First-principles data

formula	space group	theory	result
LiBaPO4	P31c	DFT (r2SCAN)	Vzz(Li) 0.068 ×10²¹ V/m²; quadrupole asymmetry parameter for lithium 0.01; magnitude of e²qQ/h at the Li site 0.065 MHz; highest ν_NQR(Li) 0.033 MHz; Vzz(Ba) -13.3 ×10²¹ V/m²; quadrupole asymmetry parameter for barium 0.01
BaMn2Si2O7	C2/c, No. 15	r²SCAN+U	Vzz(Ba) -9.26 ×10²¹ V/m²; quadrupole asymmetry parameter for barium 0.62; magnitude of e²qQ/h at the Ba site 52.8 MHz; highest ν_NQR(Ba) 28.0 MHz
SrAg2ZnAl	Imm2, No. 44	DFT (r2SCAN)	Vzz(Sr) -1.40 ×10²¹ V/m²; quadrupole asymmetry parameter for strontium 0.59; magnitude of e²qQ/h at the Sr site 10.3 MHz; highest ν_NQR(Sr) 1.67 MHz; Vzz(Zn) 2.59 ×10²¹ V/m²; quadrupole asymmetry parameter for zinc 0.14
C10H18OS4	P21	r²SCAN+rVV10	Vzz(O) -18.0 ×10²¹ V/m²; quadrupole asymmetry parameter for oxygen 0.33; magnitude of e²qQ/h at the O site 11.1 MHz; highest ν_NQR(O) 3.28 MHz
Sc2InS	R3m, No. 160	DFT (r2SCAN)	Vzz(In) -25.4 ×10²¹ V/m²; quadrupole asymmetry parameter for indium 0.00; magnitude of e²qQ/h at the In site 475 MHz; highest ν_NQR(In) 79.1 MHz; Vzz(S) 0.53 ×10²¹ V/m²; quadrupole asymmetry parameter for sulfur 0.00
RbBi(SO4)2	R-3, No. 148	DFT (r2SCAN)	Vzz(Rb) 3.18 ×10²¹ V/m²; quadrupole asymmetry parameter for rubidium 0.00; magnitude of e²qQ/h at the Rb site 10.3 MHz; highest ν_NQR(Rb) 5.13 MHz; Vzz(Bi) -2.97 ×10²¹ V/m²; quadrupole asymmetry parameter for bismuth 0.00
Fr2KGdCl6	Fm-3m, No. 225	r²SCAN+rVV10	Vzz(Fr) 0.00 ×10²¹ V/m²; Vzz(K) 0.00 ×10²¹ V/m²; Vzz(Gd) 0.00 ×10²¹ V/m²; Vzz(Cl) 1.81 ×10²¹ V/m²; quadrupole asymmetry parameter for chlorine 0.00; magnitude of e²qQ/h at the Cl site 3.57 MHz
Mn3TeS8	R-3m, No. 166	r²SCAN+rVV10	Vzz(Mn) -0.94 ×10²¹ V/m²; quadrupole asymmetry parameter for manganese 0.21; magnitude of e²qQ/h at the Mn site 7.46 MHz; highest ν_NQR(Mn) 2.22 MHz; Vzz(Te) -0.28 ×10²¹ V/m²; quadrupole asymmetry parameter for tellurium 0.02